{"formula": "amorphous HfO2 with 6.7 F per nm², with adsorbed Si2Cl6", "case": "coverage 0.84 per nm², intact", "xc": "r2SCAN+rVV10", "remark": "one small patch, and a learned potential made the glass; the surface is metastable, as it has a lower form; at best metastable, as a reacted form is lower in r2SCAN+rVV10", "net Bader charge on the adsorbate [e]": 0.07, "vacuum level shift on adsorption [eV]": -0.52}